Calculated properties

Crystal & System & Method & Shortest bond from adsorbate Ni to surface Al [Å] & Shortest bond from adsorbate C to surface Al [Å] \\
\hline
Ni(CH2CHCH2)Cp adsorbed on Al/Ni-terminated NiAl(110) precovered with 12.8 Al per nm² & 0.94 nm² cell & rev-vdW-DF2 & 2.29 & 2.08 \\